DFT results

Within r2SCAN, monoclinic TlSeS (space group P2₁/c, monoclinic) is found to have a minimum optical phonon frequency ω_min at the Γ point (imaginary modes negative) of 27.52 cm^-1, an ε∞ (isotropic average) of 8.901 and a static refractive index n(0) averaged over directions of 2.983.